Calculated properties

According to HSE06+rVV10 on r2SCAN+rVV10 geometries, one Y atom on free-standing 1L 1H-MoS2 with a 21.8°-misoriented 5-7 tilt boundary with S-S bonds (where it lands, in a periodic sheet of 120 atoms) (remark: the cell has a second, opposite boundary) has a highest occupied eigenvalue aligned to the electrostatic vacuum potential on the atom's side of -5.24 eV and an absolute LUMO level on the vacuum scale, atom side of -4.58 eV.
At the r2SCAN+rVV10 level, one Hf atom on free-standing monolayer InSe with one Se vacancy in the upper face (where it lands from above, in a periodic sheet of 63 atoms) shows a highest occupied eigenvalue aligned to the electrostatic vacuum potential on the atom's side of -5.19 eV and an absolute LUMO level on the vacuum scale, atom side of -4.10 eV.
According to HSE06+rVV10 on r2SCAN+rVV10 geometries, one W atom on free-standing pristine monolayer h-BN, at 4% biaxial tension (where it lands, in a periodic sheet of 72 atoms) has a highest occupied eigenvalue aligned to the electrostatic vacuum potential on the atom's side of -4.30 eV and an absolute LUMO level on the vacuum scale, atom side of -2.33 eV.
At the r2SCAN+rVV10 level, a single Pd adatom on free-standing pristine monolayer 1H-MoS2 under 6% biaxial tensile strain (where it lands, in a periodic sheet of 81 atoms) shows a highest occupied eigenvalue aligned to the electrostatic vacuum potential on the atom's side of -5.59 eV and an absolute LUMO level on the vacuum scale, atom side of -5.10 eV.
At the HSE06+rVV10 on r2SCAN+rVV10 geometries level, one Fe atom on free-standing monolayer 1H-MoSe2 with one Mo vacancy (where it lands, in a periodic sheet of 80 atoms) shows a highest occupied eigenvalue aligned to the electrostatic vacuum potential on the atom's side of -5.40 eV and an absolute LUMO level on the vacuum scale, atom side of -4.56 eV.
According to r2SCAN+rVV10, one Mn atom on free-standing monolayer h-BN with a six-atom hole (one ring) (where it lands, in a periodic sheet of 66 atoms) has a highest occupied eigenvalue aligned to the electrostatic vacuum potential on the atom's side of -5.24 eV and an absolute LUMO level on the vacuum scale, atom side of -3.46 eV.
At the HSE06+rVV10 on r2SCAN+rVV10 geometries level, 1H-WS2 monolayer, free-standing, with two side-by-side S vacancies in the upper S plane and one Ir atom (where it lands from above, in a periodic sheet of 79 atoms) shows a highest occupied eigenvalue aligned to the electrostatic vacuum potential on the atom's side of -5.77 eV and an absolute LUMO level on the vacuum scale, atom side of -4.63 eV.
According to r2SCAN+rVV10, isolated Zr atom on defective free-standing ML 1T-PtSe2 (one V_Se, upper Se sublayer) (where it lands from above, in a periodic sheet of 47 atoms) has a highest occupied eigenvalue aligned to the electrostatic vacuum potential on the atom's side of -5.49 eV and an absolute LUMO level on the vacuum scale, atom side of -4.07 eV.